Simulation summary

bare TiN(100), reaction RuO4 → RuO3* + O* at a full inhibitor layer of HCOOH (bound by HCOOH → CHO2* + ½ H2; 5.6 per nm²), 1.78 nm² cell; r2SCAN+rVV10 (remark: not checked against measurements; its electronic state is in doubt); ETS − E(separated reactants) -0.29 eV; increase in TS energy caused by the inhibitor, relative to the uninhibited surface, each at its best site 6.70 eV
CH₃NCH₂ adsorbed on HfN(100) exposing both Hf and N atoms; RPBE//rev-vdW-DF2 (remark: the same calculation in rev-vdW-DF2 missed its lab check on binding energies; the program warned about an electronic state); harmonic-oscillator adsorption free energy at 10 Pa, 200 °C -0.10 eV; harmonic-oscillator adsorption free energy at 10 Pa, 300 °C 0.16 eV; harmonic-oscillator adsorption free energy at 10 Pa, 400 °C 0.42 eV
gas-phase reaction TiCl2(NH2)2 → TiCl(NH2)2 + Cl; PBE0-D3(BJ); reaction enthalpy for bond cleavage at 298 K 408.2 kJ/mol; ΔrS(298 K, 1 bar) 137 J/(mol K)
a-InGaZnO (In:Ga:Zn = 4:1:1), O atom (bonded to 2 In and 1 Zn at 1.89 to 2.14 Å), defect-free, quenched sample 4; HSE06 on r2SCAN geometries (remark: such values missed their lab check; a learned potential made the glass); ¹⁷O quadrupolar coupling constant C_Q 4.40 MHz
copper (Fm3̄m, cubic), Zr substituting for Cu at the unstable stacking fault for 1/2[11̄0] slip on (110); r2SCAN; Q_Bader(Zr), site nearest the fault plane 1.58 e; nearest-neighbour distance of Zr at the site closest to the fault plane 2.495 Å; net atomic charge of Zr from Bader analysis, far from the fault 1.51 e; nearest-neighbor distance of Zr far from the fault 2.619 Å; relaxation volume at a bulk-like site far from the fault plane 11.7 Å3
GaN(0001) surface with 3/4 ML OH and 1/4 ML H₂O atop Ga, after substitution of Cl for 2.9 OH per nm², reaction OH(surface) + HCl(g) → Cl(surface) + H2O(g), 1.05 nm² cell; r2SCAN+rVV10 (remark: not checked against measurements; the polar slab has an unscreened field; the starting surface has a lower form); cumulative average reaction energy up to this coverage, starting from zero -0.57 eV; mean energy change of the reaction on going from 1.0 nm⁻² to this coverage -0.53 eV
the aqueous cleavage of the Si-O bond of Si(OH)2-O in the ring Si(OH)2O(SiH2O) (a cluster model of strained SiO2) by water, 3 further explicit waters, in pure water, associative path; PBE0-D3(BJ)/SMD//B3LYP-D4 (remark: this method missed its lab check; in ωB97M-V/SMD it lies below a neighboring minimum, so is no barrier from that side); Gibbs free energy of the second transition state (H transfer) relative to the separated reactants at 25 °C 6.1 kJ/mol
WCl₅-adsorbed hydroxylated m-HfO₂ (1̄11) surface, 2.3 bridging and 2.3 terminal OH groups/nm², coverage 0.76 per nm², intact; rev-vdW-DF2//r2SCAN+rVV10 (remark: not checked against measurements; at best metastable, as a reacted form is lower in r2SCAN+rVV10; a bond of the surface opens); adsorption energy (negative if bound) -2.70 eV